First-principles data

Compound & Space group & System & Method & Remark & Result \\
\hline
Cd$_{3}$S$_{2}$Se & Immm & neutral Cd vacancy (VCd) (site 2 of 2), 30 atoms per supercell & HSE & - & calculated largest spacing between adjacent energy levels near the Fermi level 1.080 eV; calculated HOMO-LUMO gap 0.000 eV \\
Ga$_{3}$AlPAs$_{3}$ & P3m1 & neutral Ga vacancy (VGa) (next to 3 As and 1 P), 32 atoms per supercell & PBEsol+D3 & doubtful & M$_{tot}$ per cell 1.041 μ_B \\
MnRhCoGe & F-43m & - & GGA-PBEsol & - & formation enthalpy -0.3 eV atom⁻¹ \\
IrSbP & P21/c & (001) surface, 8.6 Å film & GGA-PBEsol & - & vacuum work function 4.7 eV \\
InAl$_{2}$As$_{3}$ & P1 & substitutional Ge impurity at the In site (GeIn) (site 2 of 2), 1 in every 4 substituted & mBJ & - & calculated largest spacing between adjacent energy levels near the Fermi level 0.704 eV; calculated HOMO-LUMO gap 0.000 eV \\
SrZnGa & P6$_{3}$/mmc & - & GGA-PBEsol & doubtful: it relaxed to a cell whose proportions differ from the given one's by over 8% & elastic stiffness constant C$_{33}$ 29.76 GPa; elastic stiffness constant C$_{44}$ 29.98 GPa; Hill-averaged Poisson ratio 0.272; polycrystalline longitudinal elastic wave velocity v$_{l}$ 3.506 km s⁻¹; transverse sound velocity v$_{t}$ of the polycrystalline aggregate 1.964 km s⁻¹; elastic-constant Debye temperature T$_{D}$ 225.7 K \\
Pd$_{2}$SiGeSe$_{6}$ & Cm & - & rev-vdW-DF2 & - & formation enthalpy -0.3 eV atom⁻¹ \\
Ag$_{7}$Au$_{2}$ & C2/m & - & EAM (force field) & - & bulk modulus B 112 GPa \\
Pt$_{5}$Pd & P4/mmm & substitutional Cd impurity at the Pd site (CdPd), 1 in every 4 substituted & LDA & - & DOS within ~0.4 eV of E$_{F}$ 1.468 states/eV per atom \\
Y$_{4}$IrIn & F-43m & substitutional Rh impurity at the Ir site (RhIr), 1 in every 4 substituted & mBEEF & doubtful: it includes the strain energy of another functional's geometry & ΔE$_{sub}$ 0.0 eV \\
NbMo$_{3}$S$_{3}$Se$_{5}$ & Cm & neutral S vacancy (VS) (next to 3 Mo), 24 atoms per supercell & r2SCAN+rVV10 & - & DOS within ~0.4 eV of E$_{F}$ 0.355 states/eV per atom \\
Mg5Rh6Te & Cmmm & (010) surface, 6.6 Å film & r²SCAN & - & mean distance to the closest neighbouring atom 2.624 Å; height difference between the highest and lowest nuclei in the film 4.881 Å; minimum nearest-neighbour distance 2.550 Å \\
BaPbTaNbO$_{6}$ & I4/mmm & - & MACE-MPA-0 (machine-learned potential) & - & transverse sound velocity v$_{t}$ of the polycrystalline aggregate 2.647 km s⁻¹; elastic-constant Debye temperature T$_{D}$ 366.4 K \\
Ba2Pd5B4 & C2/m & C substituting for B (9-fold site), 1 in 12 & GGA-PBEsol & - & DOS within ~0.4 eV of E$_{F}$ 0.275 states/eV per atom \\
cadmium indium oxide & I4$_{1}$/amd & substitutional Te impurity at the Cd site (TeCd), 1 in every 4 substituted & GGA-PBEsol & doubtful & M$_{tot}$ per cell 0.111 μ_B; largest atomic spin magnetic moment 0.023 μ_B \\
Mg3Zr & P4/mmm & neutral H interstitial, 32-atom cell & vdW-DF-C09 & - & DOS within ~0.4 eV of E$_{F}$ 0.556 states/eV per atom \\
FrCrSe$_{2}$ & - & (11-20) slab, ~8 Å thick, indexed on the ordered crystal's axes, outermost Fr replaced by Cs & MGGAC & - & largest atomic spin magnetic moment 3.228 μ_B \\
Ti & P6/mmm & La substituting for Ti (14-fold site), 11.1% La & HSE03 & - & DOS within ~0.4 eV of E$_{F}$ 0.953 states/eV per atom \\
In$_{4}$S$_{3}$Se$_{3}$ & C2 & substitutional As impurity at the Se site (AsSe) (site 2 of 2), 1 in every 9 substituted & MACE-MPA-0 (machine-learned potential) & - & ΔE$_{sub}$ 1.2 eV \\
Nb$_{8}$Mn & I4/mmm & - & PET-OMat-S (machine-learned potential) & without LO-TO splitting & top zone-centre optical mode 213 1/cm \\
ThNAt & P4/nmm & - & rVV10 & - & calculated largest spacing between adjacent energy levels near the Fermi level 2.443 eV; calculated HOMO-LUMO gap 2.443 eV \\
TiPd$_{14}$Sn & P4/mmm & neutral Pd vacancy (VPd) (site 1 of 5), relative to the pure elements, supercell of 32 atoms & GGA-PBEsol & - & defect formation enthalpy ΔH$_{f}$ 1.6 eV \\
cubic hafnium vanadate & Pa-3 & - & HSE & - & formation enthalpy -2.8 eV atom⁻¹ \\
Ca3Ir4Sn4 & I-43m & (100) surface, 8.0 Å film & r2SCAN+SOC & - & DOS within ~0.2 eV of E$_{F}$ 0.674 states/eV per atom \\